According to GW (G0W0@r²SCAN), LaY3O6 (Ia-3) has a calculated smallest direct gap of 5.97 eV, a quasiparticle weight at the valence band maximum of 0.77, a Z_CBM of 0.84, a calculated band gap including spin-orbit coupling of 5.86 eV and a calculated min. direct gap (incl. SOC) of 5.95 eV.
According to r²SCAN, W9CoAl3C3 (P63/mmc) has an unscreened plasma frequency of 3.37 eV, a square root of the mean-square Fermi velocity of 3.54 ×10⁵ m/s, an electrical resistivity times electron MFP of 17.5 ×10⁻¹⁶ Ω m², a smallest principal plasma frequency of 2.96 eV, a maximum plasma frequency of 4.07 eV and a best-axis ρλ of 13.2 ×10⁻¹⁶ Ω m².
According to r²SCAN, cobalt aluminum germanide (CoAlGe) (#129) has a net magnetization of 0.00 μ_B/atom.
At the r²SCAN level, the Sc-Zr-Al compound Sc₁₂ZrAl₃ (#123) shows a ⟨q_Bader⟩(Sc) of 0.83 e, a ⟨q_Bader⟩(Zr) of -2.43 e and a ⟨q_Bader⟩(Al) of -2.33 e.
According to r²SCAN with spin–orbit coupling, barium tungsten oxide (Ba₁₁W₄O₂₃) (#1) has a valence-band spin splitting Δ_v of 3 meV, a SOC-induced conduction-band spin splitting of 10 meV and a linear spin-splitting coefficient of the conduction band of 0.11 eV Å.
At the r²SCAN level, the Ho-Ru-Ga compound HoRuGa₃ (#221) shows a ΔH_f of -0.64 eV atom⁻¹.
According to r²SCAN+rVV10, potassium lithium selenide (KLiSe₂) (#122) has a ΔH_f of -1.02 eV atom⁻¹.
According to r²SCAN+U, NiVSbO₆ (#163) has a bulk/shear modulus ratio of 2.12, a speed of longitudinal sound waves of 6.66 km s⁻¹, a transverse sound velocity of 3.58 km s⁻¹, an average elastic wave velocity v_m of 4.00 km s⁻¹, a characteristic Debye temperature Θ of 541 K and a minimum lattice thermal conductivity of 1.6 W/(m·K).